DFT results

Calculations on the reaction Ge2H6(g) + H* → GeH3* + GeH4(g) (exchange with a surface group; the molecule's Ge atom gives one of its own H atoms to the leaving group, and takes the surface's) at a surface Ge atom next to Si on Si(001)-(2×1):H (2.36 nm² surface cell) with r²SCAN+rVV10 (remark: not checked against measurements) yield an adsorption energy before reaction (negative if bound) of -0.35 eV, a reaction energy (from the separated reactants to the separated products) of -0.27 eV, a reaction energy (from the separated reactants to the adsorbed products, before desorption) of -0.47 eV and a desorption energy of the gaseous product of 0.20 eV.
With rev-vdW-DF2, we obtain for CH3(ads) on CH3C-precovered Ir(111) with a CH3C areal density of 5.8 × 10^14 cm⁻² (surface cell area 1.03 nm²) a shortest bond from adsorbate C to surface Ir of 2.14 Å and a C-H bond length within the adsorbate of 1.10 Å.
With RPBE//rev-vdW-DF2, we obtain for surface-bound SiCl3CH3 on (10-11)-oriented hexagonal MoSi2 with silicon termination (remark: the same calculation in rev-vdW-DF2 missed its lab check) an adsorption energy (negative if bound) of 0.20 eV and a formation energy (against CH4(g), SiH4(g), HCl(g) and H2(g)) of -1.76 eV.
Calculations on a substitutional Cl dopant (Cl_Si) in Si (charge +2, spin 1/2, about C2v symmetry, nucleus: Si with 3 Si at 2.31 to 2.32 Å, with the most spin, mean of 2 alike) with hybrid DFT (HSE06) (remark: the isotropic part lacks core polarization) yield an isotropic ²⁹Si hyperfine coupling a of -44.8 MHz and an axial ²⁹Si hyperfine coupling b (A∥ = a + 2b) of -27.0 MHz.
With harmonic transition-state theory on RPBE//rev-vdW-DF2, we obtain for the elementary step *Ta(N(CH3)2)5 → *Ta(N(CH3)2)4 + *N(CH3)2 over the Si-terminated TaSi2 (10-12) facet a log10 of the backward rate constant in s⁻¹ (300 °C, per site at unit coverages) of -4.2 and a log10 of the reaction probability per collision from the gas (300 °C) of -24.4.
Calculations on an H atom (neighbours Ga at 1.57 Å (which has 3 O), Ga at 1.85 Å (4 O); nearest O at 2.31 and 2.39 Å) at interstitial H (charge -1; as H on metal; nearest metals Ga at 1.6 Å, Ga at 1.9 Å, Ga at 2.8 Å, Ga at 2.9 Å and Ga at 2.9 Å) in amorphous Ga2O3 (a-Ga2O3) with HSE06 on r²SCAN geometries (remark: such values missed their lab check, which had only other elements; a learned potential made the glass; usually not the lowest form at this charge) yield a quadrupole coupling C_Q of ²H of 0.090 MHz and a field-gradient asymmetry η of 0.14.
With HSE06 on r²SCAN geometries, we obtain for an In atom (neighbours O at 2.05, 2.18, 2.20 and 2.31 Å; nearest metal Zn at 3.04 Å; 1.93 Å from the defect) with the most spin in its sphere at an O vacancy holding one H (charge 0; as H on metal; the missing O was bonded to 2 In and 1 Zn; nearest metals In at 1.9 Å, In at 2.3 Å, Zn at 2.4 Å, In at 3.2 Å and Zn at 3.3 Å) in amorphous InGaZnO4 of low density (5.53 g/cm³) (remark: a learned potential made the glass; this form is never the stable one in HSE06) a net s spin on the atom (in its PAW sphere) of 0.173 electrons, a net p spin on the atom (in its PAW sphere) of 0.098 electrons and a net d spin on the atom (in its PAW sphere) of 0.006 electrons.
With r²SCAN on HSE06 geometries, we obtain for the F-Cu pair (F_O–Cu_Zn) in ZnO (charge +1, spin 1/2, about Cs symmetry, nucleus: Cu with 3 O at 1.87 to 1.90 Å, part of the defect and with the most spin) (remark: not checked against measurements) a quadrupole coupling eQVzz/h of ⁶³Cu of 44.8 MHz.
With HSE06-D3(BJ)//r²SCAN+rVV10, we obtain for the etch step *Al + *OH + HBr(g) → *Al-Br + H2O(g) (HBr turning OH into H2O) on OH- and H-covered (10-10) face of AlN (one OH on each topmost aluminum, one H on each topmost nitrogen) (0.93 nm² surface cell) (remark: not checked against measurements; a barrierless path may exist; a higher saddle may lie on the way; the saddle covers only a later part of the step; the surface is metastable, as it has a lower form) an activation barrier (from the start of the path) of 0.73 eV and a transition-state energy (relative to the separated reactants) of -0.22 eV.
With ωB97M-V/SMD//B3LYP-D4, we obtain for the aqueous cleavage of the Si-O bond of Si(CH3)3-OSi(OH)3 (a cluster model of a silylated oxide or low-k film) by HF with H3PO4 (direct reaction with 1 M pre-associated etchant without forming an adduct, 3 extra explicit solvent waters) (remark: this method missed its lab check) a Gibbs energy of the reactant complex relative to the separated reactants (25 °C) of 14.3 kJ/mol, a Gibbs energy of the transition state relative to the separated reactants (Si-F forms, Si-O breaks and 2 H transfers, 25 °C) of 91.4 kJ/mol and a Gibbs energy of the product complex relative to the separated reactants (25 °C) of 9.4 kJ/mol.
With r²SCAN-D4/SMD//B3LYP-D4 with 12 explicit outer waters, we obtain for [Ga(NH2OH)(H2O)5]³⁺ + NH2OH ⇌ [Ga(NH2OH)2(H2O)4]³⁺ + H2O in water (ligand, in any protonation state: hydroxylamine) (remark: the same calculation in ωB97M-V/SMD missed its lab check; the method's mean absolute error on like measurements is 1.9 log units) a log10 of the binding constant at 25 °C of 6.3.
Calculations on the ligand transfer O* + BF3 → O-BF2* + F*, which hands F to a top Mo atom (originally bonded to 6 O) on clean (010) facet of α-MoO3 (1.29 nm² surface cell) with RPBE//r²SCAN+rVV10 (remark: not checked against measurements; the slab may be too thin) yield an adsorption energy before reaction (negative if bound) of 0.23 eV.
Calculations on a free-standing θ-Al2O3(100) slab (C2/m) with 6 cation layers (planes indexed in a 11.8 × 2.9 × 5.6 Å lattice, (2×1) surface mesh, loading of 5 H2O/33 Å² on each face) with r²SCAN+rVV10 (remark: the same calculation in HSE06 missed its lab check; some molecules are loosely bound and turn easily; sensitive to the arrangement of H; the k-mesh can miss a band edge) yield an ionisation energy (from the bulk band edge, face with the higher vacuum level) of 4.77 eV and an ionisation energy (from the bulk band edge, face with the lower vacuum level) of 4.74 eV.
With TASK, we obtain for interstitial carbon close to the interface of SiO2 with the (11-20) face of 4H-SiC (within the a-SiO2 film, 2.2 Å away from interface no. 1, (1 O, 1 Si)-coordinated at net charge +2, (1 O, 2 Si)-coordinated at net charge -2) (remark: one site in one model; includes a wider rearrangement of the stack; the same calculation in HSE06 missed its lab check) a transition level above valence band of 4H-SiC (+1/0) of 0.14 eV.
Calculations on the gas-phase reaction SiMe2Cl2 + HF → SiMe2FCl + HCl with r²SCAN-D4//PBE0-D3(BJ) yield a reaction enthalpy at 298 K of -47.9 kJ/mol.
With harmonic transition-state theory on optB88-vdW//rev-vdW-DF2, we obtain for MoO2Br2* → MoOBr2* + O* on Mo(110) precovered with 5.3 H/nm² (surface cell area 1.12 nm²) (remark: the same calculation in rev-vdW-DF2 missed its lab check on clean surfaces' barriers; the barrier may be too high, as the path starts above the reactants' lowest state; may be too fast, as any rise to the separated fragments isn't counted) a log10 of the reaction probability per collision from the gas (300 °C, if the layer doesn't block it) of 0.0.
With B3LYP-D4/C-PCM, we obtain for Si-N bond breaking by acid hydrolysis (H3O⁺, aqueous) in the Si(OH)3-NHBH2 cluster model of SiBN (extra explicit waters: 3, etchant: 1 M, mechanism: associative) (remark: this method missed its lab check; probably too high, as the hydronium must stay beside the bond; ωB97M-V's Si-N barriers are far below those from measured etch rates) a Gibbs energy rise at 25 °C (between the two points that set ωB97M-V's barrier) of 92.1 kJ/mol.
Calculations on a surface Al atom (bonded to 6 Ru and 4 Al, and to Cl of the adsorbate; level with the adsorbate-free surface's top heavy atom) beside reacted TiCl4 (split into Cl3Ti (on Al and Ru) and Cl (on Al and Ru)) on clean (110) surface of RuAl (adsorbate coverage of 1.00 per nm²) with RPBE ΔSCF on r²SCAN+rVV10 geometries (remark: its lab check passed, but had no case like this; other products may be lower) yield a core-level Al 2p3/2 binding-energy shift (relative to the substrate's own line) of 0.77 eV.
Calculations on single Pd adatom on a freestanding 1T-SnS2 monolayer with rev-vdW-DF2 (remark: not checked against measurements) yield a binding energy of the free neutral atom to the sheet (positive if bound) of 3.45 eV.
Calculations on an O atom (of a hydroxyl; neighbours Ga at 1.94 Å (which has 5 O), In at 2.33 Å (6 O), In at 2.62 Å (4 O); H at 1.012 Å; 1.01 Å from the defect) at interstitial H (charge -1; as a hydroxyl; nearest metals Ga at 2.4 Å, In at 2.5 Å, Ga at 2.6 Å, In at 2.6 Å and In at 2.7 Å) in amorphous InGaO_x (In/Ga = 2/1) with LAK on r²SCAN geometries (remark: such values missed their lab check; a learned potential made the glass; metals trap two of the electrons, and in HSE06 such forms are almost never as stable as charge +1) yield a quadrupole coupling C_Q of ¹⁷O of 4.65 MHz and a field-gradient asymmetry η of 0.46.
Calculations on the gas-phase ion-pair formation e⁻ + SeMe2 → SeMe⁻ + CH3⁺ + e⁻ with B2GP-PLYP-D3(BJ)//ωB97X-D3(BJ) (remark: not checked against measurements) yield a thermochemical threshold energy at 0 K of 10.67 eV.
Calculations on the reaction Si-N + NH3 → Si-NH2 + H-N of one molecule with one Si-N bond in non-crystalline Si2N2O (one bond chosen as representative, 1.72 Å long, coordination 4 N at the attacked Si and 3 Si at the leaving N, angles to the bond at that N 118° and 128°) with transition-state theory on r²SCAN+rVV10 (remark: not checked against measurements; a learned potential made the glass; the attacked bond doesn't fully break; no tunnelling or back reaction) yield a log10 of the prefactor in s⁻¹ (including the zero-point term, 25 °C) of 15.4, a log10 of the rate constant in s⁻¹ (once the molecule is beside the bond, 400 °C) of -0.7, a log10 of the rate per bond in s⁻¹ (in equilibrium with the gas at 1 bar, 400 °C) of -15.7, a log10 of the prefactor in s⁻¹ (including the zero-point term, 400 °C) of 14.1, a log10 of the rate constant in s⁻¹ (once the molecule is beside the bond, 900 °C) of 5.2 and a log10 of the rate per bond in s⁻¹ (in equilibrium with the gas at 1 bar, 900 °C) of -6.9.
Calculations on an O atom (bonded to 1 In, 2 Ga and 1 Zn; to 1 In, 1 Ga and 1 Zn without the defect; 2.51 Å from the defect) at interstitial H (charge -1; as a hydroxyl; nearest metals Zn at 2.5 Å, In at 2.7 Å, In at 2.7 Å, In at 2.9 Å and Ga at 3.1 Å) in amorphous indium gallium zinc oxide with an atomic ratio of In:Ga:Zn = 4:2:3 with DFT (r2SCAN) (remark: such values missed their lab check; a learned potential made the glass; it may ionize in a larger cell; metals trap two of the electrons, and in HSE06 such forms are almost never as stable as charge +1) yield a quadrupole coupling C_Q of ¹⁷O of 2.10 MHz and a field-gradient asymmetry η of 0.69.
With DFT (r2SCAN), we obtain for one N atom replacing one O atom in amorphous In-Zn oxide (In:Zn atomic ratio 5:1) (where the host O had one 1.93 Å bond to Zn and two bonds to In of 2.10 and 2.14 Å) (remark: a learned potential made the glass; not checked against measurements, and a related check on crystals missed; the RPA puts such levels lower in energy; one site in one model; in a larger cell the conduction band may take its electrons) a transition level below conduction band (+1/-1) of -0.18 eV.
With ωB97M-V//ωB97X-D3(BJ), we obtain for the gas-phase dissociative electron attachment e⁻ + AlPhCl2 → AlCl2 + Ph⁻ (remark: not checked against measurements) a thermochemical threshold energy at 0 K of 2.99 eV.
With ωB97M-V//PBE0-D3(BJ), we obtain for the gas-phase reaction Ir(iPr-amd)(chd) → Ir(chd) + iPr-amd (chd: 1,3-cyclohexadiene, iPr-amd: N,N'-diisopropylacetamidinato) (remark: not checked against measurements) a bond dissociation enthalpy at 298 K of 497.6 kJ/mol, a Gibbs energy of reaction at 298 K and 1 bar of 434 kJ/mol, a Gibbs energy of reaction at 500 K and 1 bar of 387 kJ/mol and a Gibbs energy of reaction at 700 K and 1 bar of 341 kJ/mol.
With ωB97M-V//ωB97X-D3(BJ), we obtain for gaseous ReCl4⁺ (cation of: rhenium tetrachloride) a ground-state spin multiplicity of 3.
With B2GP-PLYP-D3(BJ)//ωB97X-D3(BJ), we obtain for gas-phase BH(CO) fragmenting into B(CO) and atomic hydrogen (remark: not checked against measurements) a bond dissociation energy at 0 K of 4.40 eV.
With CCSD(T)//ωB97X-D3(BJ), we obtain for the dissociation of an isolated NH2Cl molecule into NHCl and H⁻ upon capture of a free electron (remark: not checked against measurements) a thermochemical threshold energy at 0 K of 3.16 eV.
With r²SCAN+rVV10, we obtain for one Cl2 molecule on free-standing nanoporous graphene (one C6 ring removed, 6 pore-edge C atoms replaced by N) (permeation TS) (remark: within the noise) a harmonic wavenumber of the guest with the sheet held still (4th highest mode) of 72 cm-1 and a harmonic wavenumber of the guest with the sheet held still (5th highest mode, negative if imaginary) of -14 cm-1.
Calculations on near-interface Ga_In plus H in an a-HfO2/a-In2O3 stack (3.1 Å into the a-In2O3 from interface 1) with HISS (remark: one site in one model; the same calculation in HSE06 missed its lab check) yield a transition level above valence band of amorphous In2O3 (+3/+1) of 1.96 eV.
Calculations on a Zn atom (neighbours O at 1.88, 1.90 and 2.39 Å; H at 1.75 Å; nearest metal Zn at 2.70 Å; 1.75 Å from the defect) at an O vacancy holding one H (charge +1; as H on metal; the missing O was bonded to 2 In and 2 Zn; nearest metals In at 2.1 Å, Zn at 2.2 Å, In at 2.5 Å, Zn at 2.7 Å and Zn at 2.7 Å) in amorphous In-Zn oxide (In:Zn = 1:3) with HSE06 on r²SCAN geometries (remark: such values missed their lab check; a learned potential made the glass; the sign means little, as η is near 1) yield a quadrupole coupling C_Q of ⁶⁷Zn of -40.7 MHz and a field-gradient asymmetry η of 0.89.